When ordered Hf₀.₇₅Ti₀.₂₅P in No. 156 (at 5 gigapascals) is calculated with r²SCAN, the density of electronic states g(E) within roughly 0.2 eV on either side of the Fermi level is 0.273 states/eV per atom.

We ran SevenNet-l3i5 (machine-learned potential) on InB₃N₄ in No. 8 and found that its bulk modulus K is 155 GPa.